Ba₁₀AsP₅ (Amm2, no. 38)
functional: PET-MAD-S 1.6 (machine-learned potential)
remark: doubtful: the cell and its end members may not have kept one structure
mixing energy relative to Ba₅As₃ and Ba₅P₃ in the P63/mcm structure: 1.460 meV atom⁻¹